gaseous SbCl2(NHMe), name: dichloro(methylamido)antimony
functional: B2GP-PLYP-D3(BJ)//ωB97X-D3(BJ)
remark: not checked against measurements
ionisation energy (vertical): 9.45 eV
electron affinity (adiabatic): 1.52 eV
VDE of the anion: 2.72 eV

Cu (#225), solute Si atoms
functional: r2SCAN
remark: this method missed its lab check on differences between solutes
activation energy for vacancy-mediated diffusion at equilibrium, referenced to the most stable site: 1.79 eV

a-GaZnO (Ga:Zn = 1:1), Zn atom (neighbours O at 1.85 and 2.00 Å; nearest metal Ga at 2.71 Å; 2.17 Å from the defect) with the most spin in its sphere at an O vacancy (charge +1; the missing O was bonded to 2 Ga and 1 Zn; nearest metals Ga at 1.9 Å, Zn at 2.2 Å, Ga at 2.9 Å, Ga at 3.0 Å and Ga at 3.6 Å)
functional: HSE06 on r²SCAN geometries
remark: a learned potential made the glass; this form is never the stable one in HSE06
spin-up minus spin-down s-electron count in the atomic PAW sphere: 0.086 electrons
p-orbital spin population in the atom's PAW sphere: 0.068 electrons
d contribution to the atomic spin moment inside the PAW sphere: 0.002 electrons

wurtzite GaN (#186), O interstitial, charge -2, atom: N with 4 Ga at 1.88 to 2.02 Å, 2.5 Å from the defect
functional: r2SCAN
QTAIM atomic charge of N in the ground state: -1.62 e
defect-induced change in the Bader charge on nitrogen: -0.01 e

gaseous Pt(SiH2Cl)Cl3(CO)
functional: ωB97X-D3(BJ)
remark: a species has a lower, rearranged form
permanent electric dipole moment (μ): 1.28 D

BuSH adsorbed on bare anatase TiO2(101), coverage 0.86 per nm², intact
functional: rev-vdW-DF2//r²SCAN+rVV10
remark: not checked against measurements
E_ad (negative values indicate attraction to the surface): -1.01 eV

initially clean Ir(111) after adsorption of 5.2 N atoms per nm², reaction 1/2 N2(g) → N(surface), A = 0.76 nm² per surface cell
functional: RPBE//r²SCAN+rVV10
remark: r2SCAN+rVV10 missed its lab check
integral reaction energy at this coverage, averaged from zero coverage: 0.30 eV
ΔE_r averaged over the coverage interval starting at 3.9 nm⁻² and ending at this coverage: 0.42 eV

dimerized Si(100)-(2×1) slab with one Si–OH and one Si–H bond per dimer (all Si–OH on the same side of the row), band of the antisymmetric Hf-Cl stretch of Cl bonded to Hf (one mode per cell) at the reacting site after the step O-H* + HfCl4 → O-HfCl3* + HCl, A_cell = 1.2 nm²
functional: rev-vdW-DF2
remark: the product may have lower forms
average interatomic distance in the bonds that stretch: 2.349 Å

electron-induced heterolysis Mo(O2CH)2 → Mo(O2CH)⁺ + O2CH⁻ in the gas phase
functional: B2GP-PLYP-D3(BJ)//ωB97X-D3(BJ)
remark: not checked against measurements
thermodynamic energy threshold E_thr at 0 K: 8.76 eV

layered hexagonal (held flat) AlN with Lu on 8.33% of the cation sites, clamped to the wurtzite phase's (0001) plane at -2% biaxial strain, one quasi-random Al44Lu4N48 cell
functional: r²SCAN+rVV10
remark: not checked against measurements
unit-cell parameter a: 3.093 Å
unit-cell dimension along the c axis: 4.604 Å

the gas-phase dissociative ionization e⁻ + ZrCl2I → ZrCl2⁺ + I + 2 e⁻
functional: ωB97M-V//ωB97X-D3(BJ)
remark: not checked against measurements
thermodynamic energy threshold E_thr at 0 K: 10.89 eV

ferroelectric orthorhombic HfO2, substitutional Si impurity at the Hf site complexed with a vacancy on the O sublattice, ground-state structure at each charge state q
functional: r2SCAN
remark: not checked against measurements
Ω_rel at q = 0: 0.7 Å3
rate of change of formation energy with (001) in-plane biaxial tensile strain at charge 0: 31 meV/%
slope of defect formation energy vs. axial tensile strain, uniaxial stress in the [100] direction, q = 0: -29 meV/%

gas-phase dissociation TiEtCl → TiEt + Cl
functional: CCSD(T)//ωB97X-D3(BJ)
remark: not checked against measurements
bond dissociation energy D_0: 5.16 eV

first transition state in the aqueous cleavage of the Si-N bond of Si(NH2)2F-N(SiH3)2 (a cluster model of silicon nitride) by acid hydrolysis with H3O⁺, 3 further explicit waters, etchant at 1 mol/L, associative path; at this point: Si-O forms
functional: ωB97M-V/SMD//B3LYP-D4
Si-N Wiberg bond order (bond to the leaving group): 0.82
q_IAO(central Si): 1.87 e
IAO-derived partial atomic charge on the N being displaced: -1.33 e
Si-O Wiberg bond order (forming bond): 0.06

a 4-layer stack of MoS2 in AbA BcB CaC AbA stacking, sites lettered from the bottom, anions in capitals, doped by two symmetric gates, carriers at 300 K, atoms held fixed, steps are vacuum above minus below, each extrapolated to the plane midway between the outermost atoms
functional: rev-vdW-DF2 with spin-orbit coupling
remark: the same calculation in r2SCAN+rVV10 missed its lab check
ΔV at n_h = 3×10¹³ cm⁻²: -71.0 mV
ΔV at n_h = 1×10¹³ cm⁻²: -135.2 mV
ΔV at n_h = 0.3×10¹³ cm⁻²: -171.2 mV
potential step ΔV at zero doping: -189.1 mV
electrostatic potential step Δφ at a 2D electron density of 0.3×10¹³ cm⁻²: -162.9 mV
electrostatic potential step Δφ at a 2D electron density of 1×10¹³ cm⁻²: -112.6 mV

OH-terminated a-MoO3 (4.1 OH/nm²) as a model for molybdenum native oxide, HfCl4 adsorbed on a full inhibitor layer of acetic acid (bound by AcOH + OH* → C2H3O2* + H2O; 4.1 per nm²), slab cell with a surface area of 1.46 nm²
functional: transition-state theory on ωB97M-V//r²SCAN+rVV10
remark: not checked against measurements; a structure isn't fully relaxed; one patch of a glass that a learned potential made; the reference layer relaxed to a lower form; with estimated vibrations
Arrhenius parameter E_a of molecular desorption at 250 °C: 1.29 eV
log10 of the rate constant for non-dissociative desorption in s⁻¹ at 150 °C: 2.4
log10 of the rate constant for non-dissociative desorption in s⁻¹ at 250 °C: 5.4
log10 of the rate constant for non-dissociative desorption in s⁻¹ at 350 °C: 7.3